DFT results

Within r2SCAN+rVV10, the reaction phenol → OPh* + H* (by O-H scission) on amorphous Al2O3 with 7.2 OH/nm² (surface cell area 1.11 nm²) (remark: one patch of a glass that a learned potential made; the slab has a lower form) is found to have a H-O distance at the transition state (a bond that the reaction forms) of 1.19 Å, a O-Al distance at the transition state (a bond that the reaction forms) of 1.92 Å, a O-H distance at the transition state (a bond that the reaction breaks) of 1.27 Å and a lower bound on the transition state's imaginary frequency of 801 cm-1.

Within LAK ΔSCF on r2SCAN geometries, an O atom (neighbours Ga at 1.84 Å (which has 5 O), Zn at 1.91 Å (4 O), In at 2.13 Å (5 O); 2.62 Å from the defect) at interstitial H (charge -1; as H on metal; nearest metals Zn at 1.8 Å, In at 1.9 Å, Zn at 2.4 Å, In at 3.3 Å and Zn at 3.4 Å) in a-In–Ga–Zn–O with cation ratio In:Ga:Zn = 2:1:2 (remark: not checked against measurements; a learned potential made the glass; usually not the lowest form at this charge; without the cell's charged background, about 0.2 eV higher per unit of positive charge) is found to have a core-level O 1s binding-energy shift (relative to its element's mean in the defect-free film) of -0.72 eV.

the reaction SiI2(a) → SiI(a) + I(a) on IrSi(011), Si termination, b < a < c axis convention was studied in harmonic transition-state theory on optB88-vdW//rev-vdW-DF2 (remark: the same calculation in rev-vdW-DF2 missed its lab check on barriers; an adsorbate has partly split), where its log10 of the backward rate constant in s⁻¹ (300 °C, per site at unit coverages) equals 9.5.

oxygen vacancy (V_O) close to the interface between amorphous ZrO2 and amorphous Al2O3 (interface 2, depth 1.7 Å into a-ZrO2, CN(Al) = 1, CN(Zr) = 2) was studied in HSE (remark: one site in one model; the carrier is trapped on other atoms nearby; this method missed its lab check), where its isotropic Zr-91 hyperfine coupling of the atom with the most spin (charge state +1) equals -20.3 MHz.

CH2CCCCH2 on a ScSi(010) surface terminated by both Sc and Si atoms (indexed with c < a < b) was studied in r2SCAN+rVV10//rev-vdW-DF2 (remark: the same calculation in rev-vdW-DF2 missed its lab check), where its adsorption energy (negative if bound) equals -3.64 eV and its formation energy (against CH4(g) and H2(g)) equals 6.49 eV.

CaCdSn (space group No. 189) (crystal structure from r2SCAN) was studied in HSE06 + Boltzmann transport with a constant mean free path (remark: the same calculation in r2SCAN missed its lab check; its Fermi surface is small, so slight doping could change this greatly; the mean Hall coefficient's sign depends on the scattering that is assumed), where its ordinary weak-field Hall coefficient at 295 K (negative if electron-like) (field along a) equals -57.5 ×10⁻¹⁰ m³/C, its ordinary weak-field Hall coefficient at 295 K (negative if electron-like) (field along c) equals -157 ×10⁻¹⁰ m³/C and its ordinary weak-field Hall coefficient at 295 K (negative if electron-like) (averaged over directions) equals -90.8 ×10⁻¹⁰ m³/C.

Within r²SCAN, P-for-Ru substitution at the CSL interface of RuAl(110) and WC-type TaN(0001) (Ta-terminated) (areal solute density 1/1.51 nm⁻², commensurate 6:10 surface cells, θ = 24.7°, ε(TaN) = 1.6%, -0.5%) (remark: not checked against measurements; an idealized interface, with no sites tried inside the TaN; a lower, rearranged form isn't counted; its electronic state is unsure; the host has moments that may be an artifact; the conductor would break within itself first) is found to have a free-surface segregation energy from a substitutional site in bulk RuAl (negative if bound) (solute on the RuAl fracture surface) of -2.16 eV.

Within optB88-vdW//rev-vdW-DF2, the reaction Al(C2H5)3* → Al(C2H5)2* + C2H5* on Al-terminated θ-CuAl2(001) precovered with 2.2 dmap per nm² (1.83 nm² cell, dmap: 1-dimethylamino-2-propoxide) (remark: the same calculation in rev-vdW-DF2 missed its lab check on clean surfaces' barriers; the layer rearranges into a higher form than its reference, and a lower one may exist) is found to have an energy of the transition state relative to the gas-phase reactant of -0.37 eV.